HSE predicts that F substituting for Se in tetradymite-type Sb2SeTe2 [R-3m, rhombohedral] (remark: further charges may be stable) has a (+1/0) thermodynamic transition level above the valence band edge of 0.35 eV and a (+1/0) thermodynamic transition level below the conduction band edge of 0.00 eV.

r²SCAN+rVV10 with HSE06 band edges gives an interstitial Li atom in tungstenite (S2W) [P63/mmc, hexagonal] a (+1/0) thermodynamic transition level above the valence band edge of 1.50 eV and a (+1/0) thermodynamic transition level below the conduction band edge of 0.08 eV.

DD-RSH-CAM gives a missing Ag atom in AgMg2InS4 (silver magnesium indium sulfide) [I-42m, tetragonal] (remark: further charges may be stable) a (+1/-1) thermodynamic transition level above the valence band edge of 0.97 eV and a (+1/-1) thermodynamic transition level below the conduction band edge of 2.64 eV.

r²SCAN gives the (10-10) surface of BaYPd2As2 [P-3m1] (ending in PdAs over BaY) a shift of the outer Pd atoms toward the vacuum, relative to the slab midplane of -0.24 Å and a shift of the outer As atoms toward the vacuum, relative to the slab midplane of -0.09 Å.

r²SCAN with HSE06 band edges predicts that an interstitial H atom in CuInHfS4 (copper indium hafnium sulfide) [Imma, orthorhombic] (in the growth that favours it most) has a formation energy at the VBM for charge state +1 of 0.50 eV and a formation energy at the VBM for charge state -1 of 2.80 eV.

r²SCAN gives the (100) surface of NbRh [Pmma] (ending in NbRh over NbRh) a mean of the two principal surface stresses (tension positive) of 4.1 N/m.

r²SCAN predicts that a neutral missing Ag atom in Ag3AsO4 [P-43n, cubic] (Ag-rich) has a defect formation energy (no ionic relaxation) of 0.94 eV.

r²SCAN gives the (010) C3Na3O9Y surface [Ama2, orthorhombic] (O termination above O and NaCO, from the bulk band edges) a VBM depth below vacuum of 6.42 eV.

r²SCAN gives the (10-11) intermetallic Na2MgSn surface [P63/mmc, hexagonal] (Na termination above NaMg) a surface energy σ of 0.60 J/m².

HSE gives AsSSi [P-1, triclinic] a calculated energy band gap of an isolated layer of 2.54 eV.

r²SCAN predicts that a neutral Sn vacancy in Ba3Sn2O7 [I4/mmm] (Sn-rich) has a Δμ_tot of 0.0 Bohr magnetons.

r²SCAN+U gives the (102) Co2O11Se2V2 surface [P21/m, monoclinic] (O termination above O, 3 O, O4Se, Co2V2O2 and Se) an atom-projected moment m of the Co atoms closest to the surface of 2.54 Bohr magnetons.